Calculations on WC-type HfS (P-6m2) with GGA-PBEsol yield a mean density of states in a window of roughly ±0.4 eV centred on EF of 0.112 states/eV per atom.
With HSE, we obtain for a titanium substitutional on tin in orthorhombic CuSbSnS4 (Imma) (1 in every 4 substituted) (remark: doubtful: the average over energy may be far from the value at the Fermi level itself, and can even change the other way) a mean density of states in a window of roughly ±0.4 eV centred on EF of 0.122 states/eV per atom.
With r²SCAN, we obtain for rhombohedral Hf2RhAl3 (R-3m) a mean density of states in a window of roughly ±0.4 eV centred on EF of 0.678 states/eV per atom.
With HSE, we obtain for rhombohedral Mg3Ni2In2 (R-3m) a mean density of states in a window of roughly ±0.4 eV centred on EF of 0.269 states/eV per atom.
With HSE, we obtain for a scandium substitutional on calcium in monoclinic SrCa2Zn9 (C2/m) (1 in every 6 substituted) a mean density of states in a window of roughly ±0.4 eV centred on EF of 0.369 states/eV per atom.
With BLYP, we obtain for the neutral gold self-interstitial in monoclinic CaPd4Au8 (C2/m) (supercell of 26 atoms) a mean density of states in a window of roughly ±0.4 eV centred on EF of 0.356 states/eV per atom.
With r²SCAN+D3(BJ), we obtain for monoclinic Cu2VSeS3 (Cm) a mean density of states in a window of roughly ±0.4 eV centred on EF of 0.578 states/eV per atom and a ΔE_mix vs. P-42m Cu2VS4 and P-42m Cu2VSe4 of -3.031 meV per atom.
With r²SCAN, we obtain for an aluminum substitutional on platinum in A15 Ta3Pt (1 in every 8 substituted) a mean density of states in a window of roughly ±0.4 eV centred on EF of 0.794 states/eV per atom.
With MS-B86bl, we obtain for cubic Ti3AuC (Pm-3m) a mean density of states in a window of roughly ±0.4 eV centred on EF of 0.586 states/eV per atom.
With DFT-LDA, we obtain for a neutral vacant calcium site in rhombohedral Ca2LaN2 (R-3m) (supercell of 35 atoms) a mean density of states in a window of roughly ±0.4 eV centred on EF of 0.198 states/eV per atom.
With DFT-LDA, we obtain for a gallium substitutional on cobalt (site 2 of 2) in hexagonal Ru7Co3 (P-6m2) (Ga doping level: 16.7%) a mean density of states in a window of roughly ±0.4 eV centred on EF of 1.044 states/eV per atom, a spin polarization near EF of -3.64 %, a net μ_spin per cell of 5.077 μ_B and a largest single-site spin moment (m_max) of 1.071 μ_B.
With r²SCAN+rVV10, we obtain for a zinc substitutional on nickel in tetragonal Ir2CoNi (I4/mmm) (1 in every 8 substituted) a mean density of states in a window of roughly ±0.4 eV centred on EF of 1.002 states/eV per atom, a spin polarization near EF of 3.94 % and a largest single-site spin moment (m_max) of 2.250 μ_B.